DFT results

At the DFT-r2SCAN level, LaMg<sub>4</sub>Pd<sub>2</sub> [P4<sub>2</sub>/mnm] shows a density of 4.99 g/cm³, a formation energy with respect to competing phases of 7 meV/atom, a crystal binding energy relative to isolated atoms of 3.24 eV per atom and a D(E<sub>F</sub>) of 0.50 per eV per atom.